DFT results

[r²SCAN+rVV10] amorphous-phase GeSe, reaction Ge-Ge + HCl → Ge-Cl + H-Ge of one molecule with one Ge-Ge bond, at one 2.58 Å bond picked for a low transition state, with the attacked Ge bonded to 3 Se and 1 Ge, and the leaving Ge to 1 Se and 2 Ge at angles of 93° and 97° to the bond, at the transition state (remark: a learned potential made the glass; the attacked bond doesn't fully break): partial charge of the attacked germanium from Bader analysis = 0.71 e, Bader charge of the leaving germanium = 0.45 e, partial charge (Bader) on the molecule's Cl = -0.56 e, partial charge (Bader) on the transferred H = 0.06 e